Within r²SCAN, Sr2CuO3 (space group Immm) is found to have a modulus of rigidity of 60.7 GPa, a tensile modulus of 153 GPa, a ν of 0.26, a ρ of 5.48 g/cm3, a bulk modulus of 106 GPa and a universal anisotropy index A^U of 0.28.